DFT results

| crystal | case | functional | remark | cobalt 2p3/2 electron binding energy below the Fermi level after calibration against a single experimental peak [eV] |
|---|---|---|---|---|
| clean Co(0001) surface | surface Co atom (bonded to 9 Co, and to I of the adsorbate; level with the adsorbate-free surface's top heavy atom; one of 6 alike) beside reacted SiH2I2 (split into SiH (on Co), H (on Co) and 2 × I (on Co)), areal coverage of 1.19 per square nanometer | RPBE ΔSCF on r²SCAN+rVV10 geometries | its lab check passed, but had no case like this; its calibration, in a metal, may not carry over; other products may be lower; about the mean of a spin-split line | 778.14 |